Bi<sub>2</sub>Tl<sub>5</sub>Cs (No. 71) by r²SCAN+rVV10 => formation energy -0.12 eV per atom
V<sub>5</sub>O<sub>12</sub> (No. 5) by r²SCAN+U => formation energy -2.22 eV per atom
Np<sub>2</sub>PaRb<sub>2</sub>S<sub>6</sub> (No. 12) by r²SCAN+rVV10 => formation energy -1.92 eV per atom
ScZr4Ti (C2/c) by r2SCAN meta-GGA => formation energy 0.08 eV per atom
InSmBa<sub>2</sub>Se<sub>5</sub> (No. 36) by r²SCAN+rVV10 => formation energy -1.94 eV per atom
AlBeAcO<sub>4</sub> (No. 82) by r2SCAN meta-GGA => formation energy -3.32 eV per atom
ScCdF<sub>5</sub> (No. 15) by r2SCAN meta-GGA => formation energy -3.45 eV per atom
Nb<sub>2</sub>CuLiO<sub>6</sub> (No. 146) by r2SCAN meta-GGA => formation energy -2.44 eV per atom
Ta2Ru3In (P4/mmm) by r2SCAN meta-GGA => formation energy -0.40 eV per atom
Ir<sub>13</sub>Y<sub>4</sub>Si<sub>9</sub> (No. 59) by r2SCAN meta-GGA => formation energy -1.07 eV per atom
Nb<sub>6</sub>Ti<sub>2</sub>Zr (No. 12) by r2SCAN meta-GGA => formation energy 0.06 eV per atom
PtNiGe (No. 129) by r2SCAN meta-GGA => formation energy -0.37 eV per atom